DFT results

Formula	Functional	ρ [g cm⁻³]	Energy relative to competing phases [meV per atom]	Crystal binding energy relative to isolated atoms [eV/atom]	expt.
dolerophanite (copper oxysulfate)	r²SCAN	4.17	17	4.21	density 4.171 g/cm³ (dolerophanite, 298 K, X-ray diffraction)